Computed values

r²SCAN gives NiCoCeAs₂ [P4/nmm] (ε = -3.6% along [110], all other strain components zero) a density of states within about 0.2 eV of the Fermi level of 0.603 states/eV per atom, an energy relative to the unstrained cell of 15.24 meV/atom and a uniaxial stress, positive in tension of -8.520 GPa.
rVV10 gives C₄H₁₀F₄GeS₂ [P2₁/c] a lowest optical phonon at the zone centre (negative if imaginary) of 11.39 cm⁻¹.
PBEsol predicts that Cu₅Au₂Ni [Pmmm] has a volume of 13 Å³/atom.
r²SCAN gives PtAu2AgIn2 [R3m] a density of 12.07 g/cm³, a mean distance to the nearest neighbour of 2.750 Å, a lattice constant a of 4.168 Å, a lattice constant c of 25.42 Å and a mean distance from the Pt site to its 7 nearest neighbours of 2.792 Å.